Simulation summary

1. vanadium nitride (#187), vanadium-site Fe: r²SCAN Bader charge of Fe 0.96 e, magnetic moment of Fe 2.67 μB, relaxation volume 0.2 Å³, shortest Fe-N distance 2.11 Å, shortest Fe-V distance 2.61 Å
2. titanium diboride (#191), Fe diffusing interstitially: r²SCAN Bader charge of Fe (in the lowest state) -0.24 e, magnetic moment of Fe (in the lowest state) 0 μB, relaxation volume (in the lowest state) 15.8 Å³, shortest Fe-Ti distance (in the lowest state) 1.85 Å, shortest Fe-B distance (in the lowest state) 1.91 Å